Simulation summary

r2SCAN+rVV10 predicts that cubic Mg4N2Se in Fd-3m has an enthalpy of formation of -1.08 eV/atom.
r2SCAN+rVV10 predicts that tetragonal Na3Cu26 in P4/mmm has an enthalpy of formation of 0.05 eV/atom.
r2SCAN gives monoclinic Hf5Nb13Sn8C12 in P2/m (NM calculation) an enthalpy of formation of -0.60 eV/atom.
PBEsol gives tetragonal Cs2Mg2RhSb3O12 in P-4 an enthalpy of formation of -1.75 eV/atom.
r2SCAN gives cubic Ra2InTaO6 in Fm-3m an enthalpy of formation of -2.90 eV/atom.
r2SCAN gives orthorhombic Rh2(TeO3)3 in Pnma an enthalpy of formation of -0.97 eV/atom.
r2SCAN gives trigonal BiGeTaO6 in P312 an enthalpy of formation of -2.16 eV/atom.
PBEsol gives spinel GaV2O4 an enthalpy of formation of -2.08 eV/atom.
r2SCAN+rVV10 predicts that trigonal CsHf6N8 in P-3m1 has an enthalpy of formation of -1.78 eV/atom.
r2SCAN predicts that BiSiAsO6 in P312 has an enthalpy of formation of -1.90 eV/atom.
r2SCAN gives CaMg15Ge16AsN31 in P1 an enthalpy of formation of -0.70 eV/atom.
r2SCAN gives TiTa4N5 in P63/mmc an enthalpy of formation of -1.45 eV/atom.
LDA gives Nb3IrB4 in Pmmm an enthalpy of formation of -0.74 eV/atom.
As measured, SrI2 (Pbca) has a formation enthalpy of -570 kJ/mol (298 K). HSE06 predicts that tetragonal SrI2 (strontium diiodide) in P42/mnm has an enthalpy of formation of -1.88 eV/atom.
r2SCAN predicts that orthorhombic Ca6Au5Sb in Immm has an enthalpy of formation of -0.87 eV/atom.
r2SCAN+U gives monoclinic AlWO4 in P21/c an enthalpy of formation of -2.62 eV/atom.